First-principles data

## AlN2Ti (P-4m2)
SevenNet-l3i5 (machine-learned potential) results
bulk elastic modulus: 203 GPa

## CWZr (P3m1)
DFT (r2SCAN) results
bulk elastic modulus: 232 GPa

## plumbous chloride (Fm-3m)
DFT-PBEsol results
bulk elastic modulus: 44 GPa
observed: PbCl2 (orthorhombic, Pnma): bulk modulus = 28.94 GPa (single crystal, 298 K, adiabatic, Hill average from single-crystal elastic constants, Brillouin scattering)

## ilmenite-type magnesium metastannate (R-3)
rigid-ion Morse (force field) results
bulk elastic modulus: 150 GPa

## Al3C5Nb3 (P63/mmc)
PET-MAD-S 1.6 (machine-learned potential) results
bulk elastic modulus: 208 GPa

## Sc3AlN4 (P4/mmm)
DFT-PBEsol results
bulk elastic modulus: 216 GPa

## BiSbS3 (R3m)
DFT (LDA) results
bulk elastic modulus: 51 GPa

## AgRe2 (Cmmm)
PET-MAD-S 1.6 (machine-learned potential) results
remark: doubtful: it relaxed to a cell whose proportions differ from the given one's by over 8%
bulk elastic modulus: 260 GPa

## AgLi3 (Fm-3m)
vdW-DF2 results
bulk elastic modulus: 32 GPa

## CNa2SeZn2 (P4mm)
DFT-PBEsol results
bulk elastic modulus: 29 GPa

## delafossite copper indium oxide (R-3m)
MACE-MPA-0 (machine-learned potential) results
bulk elastic modulus: 109 GPa

## cubic indium mononitride
MACE-MPA-0 (machine-learned potential) results
bulk elastic modulus: 112 GPa
observed: InN (wurtzite, P63mc): bulk modulus = 140 GPa (300 K, adiabatic, derived from measured elastic constants)